DFT results

Within r2SCAN, ZnCu₂Ca [P6₃/mmc, no. 194] is found to have a Cu quadrupolar coupling constant CQ (absolute value) of 29.6 MHz, a highest nuclear quadrupole resonance frequency of copper of 14.8 MHz, a Vzz at the Zn nucleus of 8.27 ×10²¹ V/m², a Zn quadrupolar asymmetry parameter ηQ of 0.00, a Zn quadrupolar coupling constant CQ (absolute value) of 24.4 MHz and a highest nuclear quadrupole resonance frequency of zinc of 7.32 MHz.